{"formula": "Cl6Cs2CuPd", "sg": "I4/mmm", "case": "neutral V_{Cl} (next to 1 Cu and 1 Pd), 30-atom host supercell, chemical potentials taken from the elemental phases", "xc": "PBEsol", "formation energy [eV]": 1.40}
{"formula": "filled skutterudite Ge12LaPt4", "case": "neutral C_{i}, 34-atom host supercell, chemical potentials taken from the elemental phases", "xc": "HSE06", "remark": "doubtful: it includes the strain energy of another functional's geometry", "formation energy [eV]": 2.36}
{"formula": "Mo3S4Te4W", "sg": "Pmm2", "case": "neutral V_{S} (next to 3 Mo), 24-atom host supercell, chemical potentials taken from the elemental phases", "xc": "rVV10", "formation energy [eV]": 3.12}
{"formula": "Pd5SSc", "sg": "P4/mmm", "case": "neutral Sc_{Pd} (12-fold site), 28-atom host supercell, chemical potentials taken from the elemental phases", "xc": "PBEsol", "formation energy [eV]": 0.43}
{"formula": "In2S3", "sg": "Fddd", "case": "neutral V_{In} (site 1 of 2), S-rich case, periodic cell with 40 atoms", "xc": "AM05", "remark": "doubtful: it includes the strain energy of another functional's geometry", "formation energy [eV]": 3.63}
{"formula": "CrVO4-type AlO4P", "case": "neutral V_{O} (3-fold site), 48-atom host supercell, chemical potentials taken from the elemental phases", "xc": "r²SCAN", "formation energy [eV]": 5.78}
{"formula": "Al3FeLa3Si2", "sg": "P31m", "case": "neutral V_{La}, 27-atom host supercell, chemical potentials taken from the elemental phases", "xc": "MACE-MPA-0 (machine-learned potential)", "formation energy [eV]": 3.22}
{"formula": "MoTaW2", "sg": "Pmmm", "case": "neutral V_{W} (next to 4 Mo and 4 W), 32-atom host supercell, chemical potentials taken from the elemental phases", "xc": "r²SCAN", "formation energy [eV]": 4.83}
{"formula": "AgCdKS2", "sg": "P2/c", "case": "neutral Ag_{Cd}, 30-atom host supercell, chemical potentials taken from the elemental phases", "xc": "LDA", "remark": "doubtful: it includes the strain energy of another functional's geometry", "formation energy [eV]": 1.53}
{"formula": "MgPb2S2Se", "sg": "I4/mmm", "case": "neutral V_{Mg}, 30-atom host supercell, chemical potentials taken from the elemental phases", "xc": "optB86b-vdW", "remark": "doubtful: it includes the strain energy of another functional's geometry", "formation energy [eV]": 3.89}
{"formula": "Pd5Se2Sn", "case": "neutral Se_{Sn} in a sheet, 32-atom host supercell, chemical potentials taken from the elemental phases", "xc": "r²SCAN", "formation energy [eV]": 2.40}
{"formula": "O8Rb", "sg": "P4/mmm", "case": "neutral Li_{i}, Rb-rich case, periodic cell with 36 atoms", "xc": "PET-OMAD-S (machine-learned potential)", "remark": "doubtful: it includes the strain energy of another functional's geometry", "formation energy [eV]": -2.20}
{"formula": "Al4Co2CuNi", "sg": "P4/mmm", "case": "neutral V_{Co}, 32-atom host supercell, chemical potentials taken from the elemental phases", "xc": "r²SCAN", "formation energy [eV]": 1.03}
{"formula": "Al2KNaSi2", "sg": "P4mm", "case": "neutral V_{Al}, 48-atom host supercell, chemical potentials taken from the elemental phases", "xc": "AM05", "remark": "doubtful: it includes the strain energy of another functional's geometry", "formation energy [eV]": 1.74}
{"formula": "Se3TeZn4", "sg": "Amm2", "case": "neutral V_{Zn} (next to 3 Se and 1 Te), 32-atom host supercell, chemical potentials taken from the elemental phases", "xc": "r²SCAN", "formation energy [eV]": 3.08}
{"formula": "I6In2KY", "sg": "R3", "case": "neutral V_{In} (site 2 of 2), 30-atom host supercell, chemical potentials taken from the elemental phases", "xc": "PBEsol", "formation energy [eV]": 0.87}
{"formula": "Ti4AuSbN2", "sg": "P-6m2", "case": "neutral Sb vacancy, 32-atom cell, from the pure elements", "xc": "OFR2", "remark": "doubtful: it includes the strain energy of another functional's geometry", "formation energy [eV]": 0.52}
{"formula": "Cd3Hg4S8Zn", "sg": "Pm", "case": "neutral Cu_{i}, 32-atom host supercell, chemical potentials taken from the elemental phases", "xc": "r²SCAN", "formation energy [eV]": 1.49}
{"formula": "Ge8Mo2RuTa", "sg": "Pm", "case": "neutral B_{i}, 24-atom host supercell, chemical potentials taken from the elemental phases", "xc": "r²SCAN", "formation energy [eV]": 2.05}
{"formula": "Cd4S4SeSn", "sg": "Cm", "case": "neutral V_{S} (site 3 of 4), 30-atom host supercell, chemical potentials taken from the elemental phases", "xc": "HSE06", "remark": "doubtful: it includes the strain energy of another functional's geometry", "formation energy [eV]": 3.07}
{"formula": "Ge8S3Se5", "sg": "P1", "case": "neutral V_{S} (site 1 of 2), 32-atom host supercell, chemical potentials taken from the elemental phases", "xc": "PET-OMat-S (machine-learned potential)", "remark": "doubtful: it includes the strain energy of another functional's geometry", "formation energy [eV]": 2.05}
{"formula": "Ba2Ge3NiPt4", "sg": "P-4m2", "case": "neutral Ni_{Ge} (4-fold site), 30-atom host supercell, chemical potentials taken from the elemental phases", "xc": "MACE-MPA-0 (machine-learned potential)", "formation energy [eV]": 1.28}
{"formula": "CoGeMgRu", "sg": "F-43m", "case": "neutral V_{Mg}, 32-atom host supercell, chemical potentials taken from the elemental phases", "xc": "PET-OMat-S (machine-learned potential)", "formation energy [eV]": 1.56}
{"formula": "C6Mn2N6Ru", "sg": "P-31m", "case": "neutral N_{C}, 30-atom host supercell, chemical potentials taken from the elemental phases", "xc": "r²SCAN", "formation energy [eV]": 1.20}
{"formula": "Ta2Rh3Ni3", "sg": "Pmmm", "case": "neutral Ni-on-Rh antisite (site 1 of 3), 32-atom cell, from the pure elements", "xc": "PBEsol", "formation energy [eV]": 0.43}
{"formula": "Al3As6Ga5P2", "sg": "Pm", "case": "neutral V_{P} (next to 2 Al and 2 Ga), 32-atom host supercell, chemical potentials taken from the elemental phases", "xc": "PBEsol", "formation energy [eV]": 3.32}
{"formula": "F6GaPd", "sg": "P-1", "case": "neutral V_{F} (site 2 of 3), 32-atom host supercell, chemical potentials taken from the elemental phases", "xc": "AM05", "remark": "doubtful: it includes the strain energy of another functional's geometry", "formation energy [eV]": 2.34}
{"formula": "Al6As5GaP2", "sg": "Imm2", "case": "neutral V_{As} (site 1 of 5), 28-atom host supercell, chemical potentials taken from the elemental phases", "xc": "PBEsol", "formation energy [eV]": 3.53}
{"formula": "F5NaORb2Zr", "sg": "I4mm", "case": "neutral Na_{Rb}, 30-atom host supercell, chemical potentials taken from the elemental phases", "xc": "LAK", "remark": "doubtful: it includes the strain energy of another functional's geometry", "formation energy [eV]": 0.83}
{"formula": "CdF7TlZr", "sg": "Cmcm", "case": "neutral Tl_{Zr}, 40-atom host supercell, chemical potentials taken from the elemental phases", "xc": "LDA", "remark": "doubtful: it includes the strain energy of another functional's geometry", "formation energy [eV]": 12.12}
{"formula": "MoTa7", "sg": "Pmmm", "case": "neutral Mo_{Ta} (site 4 of 5), Mo-rich case, periodic cell with 32 atoms", "xc": "r2SCAN+D3(BJ)-ATM", "formation energy [eV]": -0.22}
{"formula": "Al3In2N5", "sg": "I-4m2", "case": "neutral Al_{In}, 50-atom host supercell, chemical potentials taken from the elemental phases", "xc": "LDA", "remark": "doubtful: it includes the strain energy of another functional's geometry", "formation energy [eV]": -2.86}